[PBEsol] SiGeO4 (I41md, No. 109), +1% [001] uniaxial strain: lowest Γ-point phonon frequency excluding acoustic modes (imaginary reported as negative) = 186.2 cm-1
[GFN1-xTB (tight binding)] Ge5Si (P-62m, No. 189): volume per atom = 23.9 Å3/atom